{"compound": "the gas-phase ion-pair formation e⁻ + CuH(vtms) → Cu(vtms)⁺ (rearranged) + H⁻ + e⁻", "system": "vtms: vinyltrimethylsilane", "method": "PBE0-D3(BJ)//ωB97X-D3(BJ)", "remark": "not checked against measurements", "thermochemical threshold at 0 K [eV]": 8.23}
{"compound": "layer of adsorbed NH3 on aluminum-terminated Al3Ti (110)", "system": "1.4 nm² cell", "method": "RPBE//rev-vdW-DF2", "remark": "not checked against measurements", "ΔE_ads per adsorbate (mean, 0.7 nm^-2, negative = exothermic) [eV]": -0.51, "ΔE_ads per adsorbate (mean, 2.9 nm^-2, negative = exothermic) [eV]": -0.35, "ΔE_ads per adsorbate (mean, 4.3 nm^-2, negative = exothermic) [eV]": -0.26}
{"compound": "OSG network (SiCOH) of composition Si30C10O55H30 with a third as many CH3 groups as silicon atoms", "system": "reaction Si-CH3 + HF → Si-F + CH4 of one molecule with one Si-CH3 bond, at one 1.83 Å bond picked as typical, with the attacked Si bonded to 3 O and 1 C, and the leaving C to 3 H and 1 Si at angles of 110°, 111° and 112° to the bond, with the molecule beside it, before it reacts", "method": "r²SCAN+rVV10", "remark": "the glass is a bond-switching model", "d(Si–C) between the attacked and leaving atoms [Å]": 1.83, "d(Si–F) between the attacked atom and the F from the molecule [Å]": 3.57, "distance of the transferred hydrogen atom from the molecule's fluorine atom [Å]": 0.95, "distance between the leaving C and the transferred H [Å]": 2.93}
{"compound": "amorphous In-Ga-Zn oxide (In:Ga:Zn = 2:1:1)", "system": "O atom (neighbours Ga at 2.02 Å (which has 6 O), In at 2.14 Å (4 O), In at 2.27 Å (5 O), In at 2.32 Å (4 O); 2.91 Å from the defect) at an O vacancy (charge +1; the missing O was bonded to 4 In; nearest metals In at 1.9 Å, In at 2.3 Å, In at 2.5 Å, In at 2.7 Å and In at 3.6 Å)", "method": "r²SCAN", "remark": "a learned potential made the glass; this form is never the stable one in HSE06", "s-orbital spin population in the atom's PAW sphere [electrons]": 0.004, "p component of the local spin magnetization in the PAW sphere [electrons]": 0.043}
{"compound": "single gas-phase pair of neutral Sc and Zr atoms", "system": "lowest electronic state found, relative to the separate atoms", "method": "scalar-relativistic PBE0", "remark": "not checked against measurements", "interaction energy at a separation of 0.25 Å [eV]": 8888.2, "interaction energy at a separation of 0.3 Å [eV]": 5872.7, "interaction energy at a separation of 0.35 Å [eV]": 4053.7, "interaction energy at a separation of 0.4 Å [eV]": 2789.8, "interaction energy at a separation of 0.45 Å [eV]": 1988.8, "interaction energy at a separation of 0.5 Å [eV]": 1465.7}
{"compound": "Al single atom + V_S(top) in free-standing 1T-SnS2 monolayer", "system": "at the transition state for passing through", "method": "r²SCAN+rVV10", "remark": "the highest hop lies on one face, not in the crossing", "height above the mid-plane of the sheet [Å]": 2.48, "Al Bader charge [e]": 1.05, "d_min(Al–S) [Å]": 2.37, "d_min(Al–Sn) [Å]": 2.89, "deformation energy, E_def, of the 2D sheet [eV]": 0.54}
{"compound": "α-SiO2(0001) (quartz, bare siloxane termination + 1.4 adsorbed HCl per nm²)", "system": "reaction HCl(g) → HCl(surface, split or whole), 1.44 nm² cell", "method": "HSE06//r²SCAN+rVV10", "remark": "not checked against measurements; a rebuilt layer, which a real surface needn't reach", "ΔEr averaged over coverage from 0 to this value [eV]": -0.70, "interval-averaged reaction energy (coverage from 0.7/nm² to the current coverage) [eV]": -0.69}
{"compound": "crystalline silicon (Fd-3m) doped to 1.5×10²¹ cm⁻³ with substitutional aluminum (3.12 atomic percent)", "system": "periodic array of neutral dopants, at the undoped r2SCAN lattice, no spin-orbit coupling", "method": "LAK on r²SCAN geometries", "remark": "the same calculation in HSE06 missed its lab check", "conductivity effective mass of the undoped host with the same number of holes in the rigid-band model [m0]": 0.409, "unscreened plasmon energy of the undoped host at matched hole density in the rigid-band approximation (RBA) [eV]": 2.29}
{"compound": "VIr3", "space_group": "Pm-3m", "method": "HSE06", "remark": "not checked against measurements; this method has a lower state, which isn't used", "ρ₀λ figure of merit in the constant-mean-free-path approximation [×10⁻¹⁶ Ω m²]": 11.3}
{"compound": "single gas-phase pair of neutral Be and La atoms", "system": "lowest electronic state found, classical scattering by the repulsive part of the potential, La striking Be at rest, by laboratory energy", "method": "scalar-relativistic r²SCAN", "remark": "not checked against measurements", "nuclear stopping cross-section εn at an incident energy of 1641 eV [eV Å²]": 512, "nuclear stopping cross-section εn at an incident energy of 4924 eV [eV Å²]": 809, "nuclear stopping cross-section εn at an incident energy of 16413 eV [eV Å²]": 1200, "nuclear stopping cross-section εn at an incident energy of 49239 eV [eV Å²]": 1480}
{"compound": "interstitial fluorine in amorphous indium gallium zinc oxide (In:Ga:Zn = 3:2:1)", "system": "at a site where it rests at charge -1 as a fluoride ion, with F bonded to In at 2.18 Å, In at 2.38 Å, Fermi level at the conduction band minimum, against ½F2", "method": "r²SCAN", "remark": "a learned potential made the glass; not checked against measurements; one site in one model", "E_form, charge state -1 [eV]": -2.92}
{"compound": "amorphous InGaZnO4 of low density (5.24 g/cm³)", "system": "O atom (neighbours Zn at 1.87 Å (which has 3 O), Zn at 1.98 Å (4 O), Zn at 2.08 Å (4 O), In at 2.20 Å (3 O); 2.55 Å from the defect) at an O vacancy (charge 0; the missing O was bonded to 3 In and 1 Zn; nearest metals In at 1.5 Å, In at 2.0 Å, Zn at 2.8 Å, In at 2.8 Å and In at 3.3 Å)", "method": "r²SCAN ΔSCF", "remark": "not checked against measurements; a learned potential made the glass", "core-electron binding energy shift ΔCEBE of O 1s from the O mean in the defect-free film [eV]": 0.05}
{"compound": "gas-phase dissociative electron attachment e⁻ + Hf(OMe) → Hf + OCH3⁻", "method": "CCSD(T)//ωB97X-D3(BJ)", "remark": "not checked against measurements; an atom's spin-orbit lowering may be too small", "thermochemical threshold at 0 K [eV]": 3.79}
{"compound": "gas-phase dissociation Mo(NtBu)Me → Mo(NtBu) + CH3", "method": "ωB97M-V//ωB97X-D3(BJ)", "remark": "not checked against measurements; a ground state's spin is unsure", "bond dissociation energy D_0 [eV]": 2.85}
{"compound": "tetragonal CuAl2", "space_group": "I4/mcm", "system": "V_Al–B complex, B next to 4 Al and 4 Cu", "method": "RPBE on rescaled r²SCAN geometries", "remark": "not checked against measurements", "binding energy of interstitial boron to the vacancy excluding ZPE (positive for attraction) [eV]": 0.34, "Eb(B–vacancy) for interstitial B (positive = bound, incl. r²SCAN ZPE) [eV]": 0.36}
{"compound": "the gas-phase dissociative ionization e⁻ + Ru(CO)3(NH3) → Ru(CO)2(NH3) + CO⁺ + 2 e⁻", "method": "PBE0-D3(BJ)//ωB97X-D3(BJ)", "remark": "not checked against measurements", "thermochemical threshold at 0 K [eV]": 15.80}
{"compound": "thermal ALD of RuAl on Al-terminated RuAl(100) from [RuCl2(CO)3]2, then AlH3(N(CH3)3)", "system": "doses: 10 Pa for 2 s then 100 Pa for 10 s, with 5 s purges", "method": "a mean-field microkinetic model on RPBE//rev-vdW-DF2 (worse than guessing on published processes)", "remark": "this model missed its lab check; growth from the precursor alone may be false; the model has no sink for the precursor's carbon, so any that stays limits growth; some by-products' volatility is assumed; no growth of RuAl, with solid C favoured; that may be false, as this functional puts deposition too far uphill", "net Al loading per cycle at T = 100 °C [atoms/nm²]": 0.00, "net Ru loading per cycle at T = 100 °C [atoms/nm²]": 0.00}
{"compound": "clean molybdenum (110) surface", "system": "reaction C6H5* + H2 → C6H6 + H* at a full inhibitor layer of benzenethiol (bound by PhSH → C6H5* + S* + ½ H2; 2.0 per nm²), 1.54 nm² cell", "method": "r²SCAN+rVV10", "remark": "this method missed its lab check on layers' densities and losses", "E(adsorbed products) − E(separated reactants) [eV]": -1.82, "reaction energy to the fully separated products, referenced to the separated reactants [eV]": 0.65, "energy required to desorb the gaseous product [eV]": 2.48}
{"compound": "bare Ru(0001) substrate", "system": "ordered monolayer of the carboxylic acid C5H10O2 (R-COOH → RCOO* + ½ H2, R = butyl)", "method": "BEEF-vdW on rev-vdW-DF2 geometries", "remark": "not checked against measurements; a small difference, which magnifies errors", "ΔE per added molecule (3.97 → 4.54 molecules/nm², ΔE < 0 favorable) [eV]": -1.3, "ΔE per added molecule (4.54 → 5.29 molecules/nm², ΔE < 0 favorable) [eV]": -0.7}
{"compound": "transformation of surface-bound Hf(NH3)I3 into surface-bound Hf(NH2)(HI)I2 on the hafnium/nitrogen-terminated (100) face of HfN", "method": "r²SCAN+rVV10//rev-vdW-DF2", "remark": "this method puts whole depositions too far uphill; the program warned about an electronic state", "reaction energy with each species adsorbed separately [eV]": 0.93}
{"compound": "6-coordinate surface site on α-AlF3(01-12)", "system": "ligand transfer F* + Hacac → acac* + HF, which hands acac to a top Al atom (originally bonded to 6 F), 1.92 nm² cell", "method": "ωB97M-V//r²SCAN+rVV10", "remark": "r2SCAN+rVV10 missed its lab check on barriers; a lower path may exist; the barrier may be largely the molecule's release from another site", "activation energy Ea, referenced to the adsorbed state [eV]": 2.16, "saddle-point energy relative to the separated reactants [eV]": -0.22, "backward barrier from the adsorbed product state [eV]": 2.05}
{"compound": "partially Br-substituted Si(100)-(2×1):H (one H per dimer atom, 0.8 H nm⁻² exchanged for Br)", "system": "reaction H(surface) + HBr(g) → Br(surface) + H2(g), 1.18 nm² cell", "method": "HSE06//r²SCAN+rVV10", "remark": "r2SCAN+rVV10 missed its lab check on metals", "ΔEr averaged over coverage from 0 to this value [eV]": -0.72}
{"compound": "AlMe2Cl adsorbed on a free monolayer of h-BN", "system": "coverage 0.74 per nm², intact", "method": "RPA+rSE@PBEsol//r²SCAN+rVV10", "remark": "not checked against measurements; counts from the monomer, though the vapour can be largely dimers", "adsorption energy E_ads (negative = exothermic) [eV]": -0.58}
{"compound": "β-Si3N4", "space_group": "P63/m", "system": "vanadium (V, which isn't a vacancy) on Si's site, net spin 2 μB at charge -1 and 3 μB at charge -2", "method": "HISS", "total mass-weighted distortion ΔQ (-1/-2) [amu^½ Å]": 1.12, "largest atomic displacement between the -1 and -2 charge states [Å]": 0.12}